Simulation summary

MgHg2Te3 (Cc), holes / HSE06+SOC / absolute Seebeck coefficient S(T = 900 K) at doping level N = 1e+18 cm⁻³ 504 μV/K / absolute Seebeck coefficient S(T = 900 K) at doping level N = 1e+19 cm⁻³ 420 μV/K / absolute Seebeck coefficient S(T = 900 K) at doping level N = 1e+20 cm⁻³ 231 μV/K / absolute Seebeck coefficient S(T = 900 K) at doping level N = 1e+21 cm⁻³ 84 μV/K
InPSe₃S (P1, triclinic), conduction-band electrons / r2SCAN+SOC / absolute Seebeck coefficient S(T = 300 K) at doping level N = 1e+18 cm⁻³ -483 μV/K / absolute Seebeck coefficient S(T = 300 K) at doping level N = 1e+19 cm⁻³ -288 μV/K / absolute Seebeck coefficient S(T = 300 K) at doping level N = 1e+20 cm⁻³ -116 μV/K / absolute Seebeck coefficient S(T = 300 K) at doping level N = 1e+21 cm⁻³ -41 μV/K
RbSm(CO3)2 (C2/c) / DFT-r2SCAN / static dielectric constant κ 8
ZnSb2F12 (P-1) / r2SCAN+rVV10 / rms displacement of Zn along the a axis at 298 K 0.104 Å / root-mean-square displacement of zinc atoms along b at 298 K 0.100 Å / square root of the c-axis mean-square displacement (MSD) of Zn at 298 K 0.113 Å / rms displacement of Sb along the a axis at 298 K 0.097 Å / root-mean-square displacement of antimony atoms along b at 298 K 0.094 Å / square root of the c-axis mean-square displacement (MSD) of Sb at 298 K 0.101 Å